Simulation summary

orthorhombic Ni₂Si (space group Pnma), random distribution of F on the Ni sublattice, 6.2 per 100 lattice sites, or 9% of the Ni sites; PBEsol (remark: many defects may have changed form on relaxing); typical F–F nearest-neighbor distance 3.13 angstrom; typical shortest F–Si distance for each F atom 1.74 angstrom; typical shortest F–Ni distance for each F atom 2.27 angstrom; typical Si–Si nearest-neighbor distance 3.07 angstrom; typical shortest Si–Ni distance for each Si atom 2.26 angstrom; typical Ni–Ni nearest-neighbor distance 2.51 angstrom
CuAl2 (space group I4/mcm), randomly placed interstitial F atoms, 6.2 per 100 lattice sites; PBEsol; typical F–F nearest-neighbor distance 4.69 angstrom; typical shortest F–Cu distance for each F atom 3.24 angstrom; typical shortest F–Al distance for each F atom 1.80 angstrom; typical Cu–Cu nearest-neighbor distance 2.49 angstrom; typical shortest Cu–Al distance for each Cu atom 2.50 angstrom; typical Al–Al nearest-neighbor distance 2.74 angstrom